crystal & symmetry & system & method & HSE06 3D percolation barrier for interstitial H migration [eV] \\
\hline
M'-LuTaO$_4$ & - & ion: H, by: interstitial, directions: 3 & a search for hops corrected in HSE06 (with a learned potential, which alone relaxed some or all structures) & 0.633 \\
SrGa2B2O7 & Cmcm & - & HSE06 (on a learned potential's structures, which DFT didn't relax again where its forces were small, with any size correction from that potential's own relaxations, and in HSE06's lattice) & 0.458 \\
zircon GdVO$_4$ & - & ion: H, by: interstitial, directions: 3 & a search for hops corrected in HSE06 (with a learned potential, which alone relaxed some or all structures) & 0.561 \\
rhombohedral MgCrTi(PO$_4$)$_3$ & No. 161 & ion: H, by: interstitial, directions: 3 & a search for hops corrected in HSE06 (with a learned potential, which alone relaxed some or all structures) & 0.998 \\
triclinic Ca$_2$MnTaO$_6$ (calcium manganese tantalum oxide) & No. 2 & - & a search for hops corrected in HSE06 (with a learned potential, which alone relaxed some or all structures) & 0.663 \\
orthorhombic HfO$_2$ (hafnium oxide) & No. 60 & ion: H, by: interstitial, directions: 3 & HSE06 (on a learned potential's structures, which DFT didn't relax again where its forces were small, with any size correction from that potential's own relaxations, and in HSE06's lattice) & 1.001 \\
monoclinic Na$_2$Ba$_6$Si$_4$O$_{15}$ & No. 14 & - & a search for hops corrected in HSE06 (with a learned potential, which alone relaxed some or all structures) & 0.876 \\